Calculated properties

Compound, Symmetry, Case, Method, Result
RhNbO4, P-421m, -, HSE, theoretical E_gap 2.80 eV
CaCSbF, Pm, -, r²SCAN, volume 19.1 Å3/atom
ZnSnS, Pmm2, -, r2SCAN+rVV10, net spin moment 0.00 μB per atom
Dy2MoO5, P4/m, -, r²SCAN, compression modulus 167 GPa
Hf2Ni3Si4, Cmce, -, r²SCAN, compression modulus 192 GPa
YCu4Au, F-43m, -, r²SCAN, volume 14.7 Å3/atom
Cu2RhTiO6, Cccm, -, r²SCAN, enthalpy of formation -1.52 eV atom⁻¹
NiHf2GeTe5, Cmcm, -, r2SCAN+rVV10, net spin moment 0.00 μB per atom
Co4ZnGa3, Im-3m, -, r²SCAN, maximum on-site magnetic moment 0.92 μ_B; μ_0M_s 0.00 T; Fermi-level spin polarization magnitude 0.00 %; energy by which FM order is favored over the best competing order -33 meV per magnetic atom
Ca4ScO4N, I4/mmm, -, r2SCANh, volume 13.2 Å3/atom
BiSbS3, Pnma, no spin, r2SCAN+rVV10, theoretical smallest direct gap 1.47 eV
LiGa6As9, F-43m, (110) facet, r²SCAN, γ_surf 0.45 J/m2
Co3NiPdPtCu4, P4/mmm, "double counting: fixed, bands: pbesol, kelvin: 600", PBEsol+DMFT at 600 K with a fixed double counting, "magnetic-ion character at the poorer band edge in DMFT, set to 0 if gapless or if a wide band determines the gap 0.00 %"
BaLa3As3S, P42/mcm, -, r²SCAN, net spin moment 0.00 μB per atom
MgSc2O4, Pnma, -, r²SCAN, volume 10.9 Å3/atom
Bi2ZrO5, P1, -, r2SCAN+rVV10, volume 15.4 Å3/atom